First-principles data

compound	system	theory	remark	d(H–H) in the adsorbate [Å]
H$_{2}$ adsorbed on the O-precovered (8.5 nm⁻²), Al/Ni-terminated NiAl(110) surface	lateral cell area: 0.94 nm²	rev-vdW-DF2	-	0.75
H2 adsorbed on Si-terminated tetragonal MoSi2(112) precovered with 14.5 O per nm²	1.24 nm² cell	rev-vdW-DF2	the surface itself rearranges; the layer has a lower arrangement that the search missed; may include a further rebuilding of the surface	0.75
H$_{2}$ adsorbate on TaSi$_{2}$(10-12), Si-terminated	-	rev-vdW-DF2	-	0.75
Ni/Si-terminated NiSi(111) with adsorbed H$_{2}$	-	rev-vdW-DF2	-	0.75
H2 adsorbed on Mo(110) precovered with 8.0 O per nm²	1.12 nm² cell	rev-vdW-DF2	-	0.75
H2 adsorbed on Si-terminated tetragonal WSi2(112)	-	rev-vdW-DF2	-	0.75
surface-bound H$_{2}$ on silicon-terminated C54-TiSi$_{2}$(111)	-	rev-vdW-DF2	-	0.75
H$_{2}$ adsorbed on an aluminum-terminated γ-TiAl(110) slab	-	rev-vdW-DF2	-	0.75